Calculated properties

At the r2SCAN+rVV10 level, the reaction W-O + H2S → W-SH + H-O of one molecule with one W-O bond in glassy WO3 (at one 1.7 Å bond picked for a low product, with the attacked W bonded to 4 O, and the leaving O to 1 W, with the molecule beside it, before it reacts) (remark: a learned potential made the glass; other bonds change too; its cells are open ones, with large voids) shows a d(W–O) between the attacked and leaving atoms of 1.71 Å, an interatomic distance from the attacked W center to the S of the reacting molecule of 2.66 Å, a separation of the migrating hydrogen from the molecule-derived sulfur of 1.35 Å and a distance between the leaving-group oxygen and the transferring hydrogen of 2.67 Å.